Simulation summary

crystal; space group; system; functional; result
HfSi2C3; Imm2, no. 44; -; hybrid DFT (HSE06); "lattice constant a 3.206 Å; b-axis lattice constant 9.866 Å; c-axis length 4.552 Å; mass density 6.243 g/cc; mean nearest-neighbour (NN) spacing 1.926 Å; smallest interatomic separation 1.880 Å"
MnIr2Co; P4/mmm, no. 123; -; DFT (r2SCAN); "lattice constant a 3.873 Å; c-axis length 3.547 Å"
Bi2O2Te; I4/mmm, no. 139; Sr dopant on a Bi site (SrBi), 1 of 10 replaced; DFT (r2SCAN); "lattice constant a 3.985 Å; c-axis length 13.14 Å; average distance from the dopant site to its 4 nearest neighbors 2.505 Å; change in average atomic volume 2.562 %"
C4N2H12Br; P2_1/c, no. 14; -; DFT (r2SCAN); "lattice constant a 6.041 Å; b-axis lattice constant 12.52 Å; c-axis length 9.374 Å; mass density 1.597 g/cc; mean nearest-neighbour (NN) spacing 1.140 Å; ∠(a, c) of the conventional cell 99.80 degrees"
Ti2Ge; I4/mcm, no. 140; Al dopant on a Ge site (AlGe), 1 of 8 replaced; DFT (r2SCAN); "lattice constant a 6.206 Å; c-axis length 5.057 Å; average distance from the dopant site to its 10 nearest neighbors 2.656 Å; change in average atomic volume 0.568 %"
LiZnCl3; C2/m, no. 12; -; HSE06+D3; "lattice constant a 12.61 Å; b-axis lattice constant 3.653 Å; c-axis length 10.06 Å; mass density 2.565 g/cc; mean nearest-neighbour (NN) spacing 2.305 Å; ∠(a, c) of the conventional cell 93.40 degrees"
BaZn3Al4; P4/mmm, no. 123; -; DFT (r2SCAN); "lattice constant a 4.369 Å; c-axis length 8.471 Å"
La8P4S3; C2/m, no. 12; -; DFT (r2SCAN); "lattice constant a 11.92 Å; b-axis lattice constant 11.95 Å; c-axis length 8.441 Å; mass density 5.190 g/cc; mean nearest-neighbour (NN) spacing 2.960 Å; ∠(a, c) of the conventional cell 134.9 degrees"
Si7CGe6; R3, no. 146; -; DFT (r2SCAN); "lattice constant a 10.01 Å; c-axis length 9.294 Å"
InGaN2; -; (100)-oriented film, ~8 Å thick ({11-20} of the parent hexagonal lattice); DFT-PBEsol; "lattice constant a 5.467 Å; b-axis lattice constant 11.65 Å; mean nearest-neighbour (NN) spacing 1.965 Å; height difference Δz between the highest and lowest atoms 6.771 Å"
TiTaNiAu; P4mm, no. 99; -; DFT (r2SCAN); "lattice constant a 3.194 Å; c-axis length 6.048 Å; mass density 13.04 g/cc; mean nearest-neighbour (NN) spacing 2.647 Å; smallest interatomic separation 2.585 Å"
In3AlAs3Sb; Pmm2, no. 25; -; DFT (r2SCAN); "lattice constant a 4.333 Å; b-axis lattice constant 8.616 Å; c-axis length 6.127 Å"
Ti2MoPd; P4/mmm; Hf substituting for Mo, 1 in 8; DFT (r2SCAN); "lattice constant a 3.181 Å; c-axis length 6.266 Å; average distance from the dopant site to its 8 nearest neighbors 2.812 Å; change in average atomic volume 1.405 %"
NaVF4; P2_1/c, no. 14; O dopant on a F site (O_F) (site 3 of 4), 1 of 32 replaced; DFT (r2SCAN); "lattice constant a 7.831 Å; b-axis lattice constant 5.308 Å; c-axis length 7.475 Å; average distance from the dopant site to its 2 nearest neighbors 1.770 Å; change in average atomic volume -0.427 %"
Cs3VO2S2; Imm2; -; DFT-PBEsol; "lattice constant a 6.520 Å; b-axis lattice constant 10.49 Å; c-axis length 7.454 Å; mass density 3.557 g/cc; mean nearest-neighbour (NN) spacing 2.334 Å; smallest interatomic separation 1.672 Å"
BaTi2HfO6; Pmn2_1, no. 31; Y dopant on a Ba site (YBa), 1 of 4 replaced; DFT (r2SCAN); "lattice constant a 7.877 Å; b-axis lattice constant 5.631 Å; c-axis length 5.424 Å; average distance from the dopant site to its 8 nearest neighbors 2.471 Å; change in average atomic volume -2.027 %"
chalcopyrite CuInS2; I-42d, no. 122; Tl dopant on an In site (TlIn), 1 of 8 replaced; DFT (r2SCAN); "lattice constant a 5.537 Å; c-axis length 11.14 Å; average distance from the dopant site to its 4 nearest neighbors 2.578 Å; change in average atomic volume 0.664 %"
La8AsSe4S3; R-3m; Y substituting for La (next to 3 S and 3 Se), 1 in 16; DFT (r2SCAN); "lattice constant a 8.489 Å; average distance from the dopant site to its 6 nearest neighbors 2.908 Å; change in average atomic volume -0.987 %"
β-BiTaO4; -; Ni dopant on a Bi site (NiBi) (site 2 of 2), 12.5% Ni substitution; hybrid DFT (HSE06); "lattice constant a 5.564 Å; b-axis lattice constant 7.706 Å; c-axis length 7.821 Å; average distance from the dopant site to its 7 nearest neighbors 2.319 Å; change in average atomic volume -0.102 %"
Ti4Mo2Si5; C2/c; Sb substituting for Si (next to 4 Mo, 3 Si and 3 Ti), 1 in 20; DFT (r2SCAN); "lattice constant a 9.246 Å; b-axis lattice constant 16.57 Å; c-axis length 5.039 Å; average distance from the dopant site to its 10 nearest neighbors 2.750 Å; change in average atomic volume 1.481 %"
Zn2SeTe; P3m1, no. 156; -; DFT (r2SCAN); "lattice constant a 4.163 Å; c-axis length 6.837 Å"
Y4SbBi3; P2/c; -; DFT (r2SCAN); "lattice constant a 7.708 Å; b-axis lattice constant 8.903 Å; c-axis length 7.707 Å"
Co2AlSi2; P-3m1, no. 164; Sn dopant on a Si site (SnSi), 1 of 18 replaced; DFT (r2SCAN); "lattice constant a 3.915 Å; c-axis length 4.617 Å; average distance from the dopant site to its 11 nearest neighbors 2.659 Å; change in average atomic volume 1.830 %"
Zr2AuGe2; P4/mbm, no. 127; -; DFT (r2SCAN); "lattice constant a 6.867 Å; c-axis length 3.904 Å"
Pd2Zn5; P4/mbm, no. 127; -; DFT (r2SCAN); "lattice constant a 8.742 Å; c-axis length 2.733 Å; mass density 8.584 g/cc; mean nearest-neighbour (NN) spacing 2.629 Å; smallest interatomic separation 2.625 Å"
MgSc2Pd3; P4/mmm, no. 123; -; DFT (r2SCAN); "lattice constant a 3.305 Å; c-axis length 9.455 Å"
In2Ga4As3Sb3; P31m, no. 157; Pb dopant on an In site (PbIn), 1 of 6 replaced; DFT (r2SCAN); "lattice constant a 7.424 Å; c-axis length 7.032 Å; average distance from the dopant site to its 4 nearest neighbors 2.851 Å; change in average atomic volume 1.156 %"
La3NTe3; C2/m, no. 12; P dopant on a N site (PN), 1 of 4 replaced; DFT (r2SCAN); "lattice constant a 8.894 Å; b-axis lattice constant 13.33 Å; c-axis length 8.003 Å; average distance from the dopant site to its 4 nearest neighbors 2.704 Å; change in average atomic volume 3.515 %"
NaCl-type PuP; -; Te dopant on a P site (TeP), 1 of 16 replaced; DFT-PBEsol; "lattice constant a 5.615 Å; average distance from the dopant site to its 6 nearest neighbors 2.932 Å; change in average atomic volume 2.289 %"
alpha-AgGaO2; R-3m, no. 166; B dopant on a Ga site (BGa), 1 of 7 replaced; DFT (r2SCAN); "lattice constant a 2.987 Å; c-axis length 18.63 Å; change in average atomic volume 0.469 %"
RaCrS2; P4/nmm, no. 129; Se dopant on a S site (SeS) (6-fold site), 1 of 16 replaced; DFT-PBEsol; "lattice constant a 4.605 Å; c-axis length 9.130 Å; d_avg (doped site to nearest atom) 2.487 Å; change in average atomic volume 0.728 %"
kesterite-type Cu2ZnGeTe4; -; P dopant on a Cu site (PCu) (site 2 of 2), 12.5% P substitution; DFT (r2SCAN); "lattice constant a 6.124 Å; c-axis length 11.93 Å; average distance from the dopant site to its 4 nearest neighbors 2.725 Å; change in average atomic volume 2.828 %"